Crystal	Symmetry	System	Functional	Remark	Result
ordered Sc<sub>0.6</sub>Ga<sub>0.4</sub>N	I4/mmm	+3% biaxial strain in the (100) plane	PET-MAD-S 1.6 (machine-learned potential)	-	average volume per atom 11 Å3/atom
WSSe	P-6m2	-	SevenNet-l3i5+D3(BJ) (machine-learned potential)	-	average volume per atom 18 Å3/atom
HfSiTe	P4/nmm	-	RPBE	-	density of states within about 0.2 eV of the Fermi energy 0.155 states/eV per atom
CuMgTe<sub>2</sub>	P3m1	-	LDA	-	density of states within about 0.4 eV of the Fermi energy 0.531 states/eV per atom
AlCu<sub>2</sub>Co	R3m	-	PBE	-	average volume per atom 12 Å3/atom
ordered AlTe<sub>0.5</sub>Se<sub>0.5</sub>	P3m1	-	PET-OMAD-S+D3(BJ) (machine-learned potential)	-	average volume per atom 26 Å3/atom
WMo3O12	Pm	-	r2SCAN+rVV10	-	formation enthalpy -2.1 eV per atom
PdTi<sub>3</sub>	Pm-3m	-	MACE-MPA-0 (machine-learned potential)	-	average volume per atom 16 Å3/atom
SnGeSi2O8	Cmm2	-1% biaxial strain in the (001) plane	MACE-MPA-0 (machine-learned potential)	-	average volume per atom 9 Å3/atom
antifluorite dilithium selenide	-	-	PBE+D3(BJ)	-	hole effective mass m<sub>h</sub>* harmonically averaged over directions 0.560 m₀; G<sub>H</sub> 29.38 GPa; isotropic Young's modulus in the Voigt–Reuss–Hill (VRH) scheme 70.51 GPa; elastic constant C<sub>11</sub> 73.28 GPa; elastic constant C<sub>12</sub> 22.11 GPa
Mg<sub>3</sub>Se<sub>2</sub>S	Imm2	-	PBE	without LO-TO splitting	highest optical phonon frequency at Γ 320 cm-1
PbGeO<sub>2</sub>Te	I4mm	-	r2SCAN+rVV10	doubtful: it relaxed to a cell whose proportions differ from the given one's by over 8%	formation enthalpy -0.8 eV per atom